Within GGA-PBEsol, tetragonal CdRu2Y3 (P4/mmm, no. 123) is found to have a cell volume per atom of 21.0 A^3/atom. Within r2SCAN meta-GGA, In2Al4P3As3 (P3m1) (+2% biaxial strain in the (0001) plane) is found to have a strain energy Es of 9.209 meV/atom and a mean in-plane normal stress in the tension-positive convention of 3.060 GPa. tetragonal Rh2RuTa (P4/mmm, no. 123) was studied in GGA-PBEsol, where its formation energy from the elements equals -0.48 eV/atom. Within PET-MAD-S 1.6 (machine-learned potential), hexagonal AgGaSc (P-6m2, no. 187) (+1.5% uniaxial strain along [1-100], other dimensions held) (remark: without LO-TO splitting) is found to have a top zone-centre optical mode of 200 cm⁻¹. In6P3AsSb2 (P3m1) was studied in PET-OMAD-S (machine-learned potential), where its formation energy from the elements equals -0.12 eV/atom. Within HSE06 hybrid DFT, rhombohedral Al2As5B2Ga (R3m, no. 160) is found to have a calculated smallest direct gap of 1.001 eV. Within GGA-PBEsol, tetragonal GaLiMg2S4 (I-42m, no. 121) is found to have a calculated bandgap of 3.14 eV. orthorhombic AuY (Cmcm, no. 63) was studied in r²SCAN+SOC, where its density of electronic states g(E) within roughly 0.2 eV on either side of the Fermi level equals 0.640 states/eV per atom and its average Fermi velocity equals 3.632 10⁵ m/s.